First-principles data

DFT-r2SCAN run on MgZnGa [Amm2] finished: interband ε2 (3 eV) = 15, interband ε2 (5 eV) = 2.9
r²SCAN+U run on MnLa₃O₆ [Cmc2₁, No. 36] finished: gap slope with pressure = -16.8 meV/GPa, calculated gap slope with log volume = 1.76 eV, calculated least direct gap slope with log volume = 1.52 eV, log moment slope with log volume = 0.13, hydrostatic bulk modulus = 105 GPa
r²SCAN shifted to the HSE06 gap run on MgCuNa₂Cl₅ [Cmc2₁, No. 36] finished: onset of direct absorption at 1 per μm = 4.47 eV, calculated onset above band gap = 0.65 eV, onset of direct absorption at 10 per μm = 6.30 eV, direct absorption at 589 nm = 0.00 per μm, efficiency of an ideal solar cell 0.5 μm thick by direct absorption = 0.0 %
DFT-r2SCAN run on Ti5In2Si2 [Cmce] finished: absorption of a small sphere in water (400 to 700 nm) = 16 μm²/μm³, absorption of a small sphere in water (700 to 1350 nm) = 5.2 μm²/μm³
r²SCAN+rVV10 run on KNaMoS4 [P21/m] finished: nearest neighbours (Mo–S) = 2.17 Å, nearest neighbours (Na–S) = 2.91 Å, nearest neighbours (K–S) = 3.17 Å
r²SCAN + spin-orbit coupling run on CsBCl₃ [Pnnm, No. 58] finished: valence spin splitting = 0.00 meV, valence spin splitting coefficient α = 0.00 eV Å, conduction spin splitting = 0.00 meV, conduction spin splitting coefficient α = 0.00 eV Å
r²SCAN+U run on VTiKF₆ [C2/c, No. 15] finished: quadrupole coupling size (Ti) = 48.6 MHz, highest NQR line (Ti) = 10.3 MHz, field gradient Vzz (V) = 1.30 ×10²¹ V/m², field gradient's asymmetry (V) = 0.22, quadrupole coupling size (V) = 1.63 MHz, highest NQR line (V) = 0.348 MHz
DFT-r2SCAN run on Hf2Se3 [Cc] finished: plasma frequency = 3.02 eV, rms Fermi velocity = 4.30 ×10⁵ m/s, resistivity times mean free path = 23.8 ×10⁻¹⁶ Ω m², lowest plasma frequency = 1.16 eV, highest plasma frequency = 3.70 eV, resistivity times mean free path along best axis = 16.6 ×10⁻¹⁶ Ω m²